Calculated properties

Q: What does r²SCAN give for tetragonal TmAu4 [I4/m]?
A: The Tm 5d partial density of states at the Fermi level per eV per Tm atom is 0.55 and the Au 5d partial density of states at the Fermi level per eV per Au atom is 0.051.

Task: estimate the r²SCAN result for cubic CaSi23 [Pm-3n].
Answer: Ca 3d partial density of states at the Fermi level per eV per Ca atom 0.38 and Si 3p partial density of states at the Fermi level per eV per Si atom 0.17

Task: estimate the r²SCAN result for rhombohedral Sc4Ir2Al [R-3m].
Answer: Sc 3d partial density of states at the Fermi level per eV per Sc atom 0.55, Ir 5d partial density of states at the Fermi level per eV per Ir atom 0.15 and Al 3p partial density of states at the Fermi level per eV per Al atom 0.47

Task: estimate the r²SCAN result for rhombohedral MnAu6Zn8 [R-3].
Answer: Mn 3d partial density of states at the Fermi level per eV per Mn atom 0.32, Au 5d partial density of states at the Fermi level per eV per Au atom 0.050 and Zn 3d partial density of states at the Fermi level per eV per Zn atom 0.006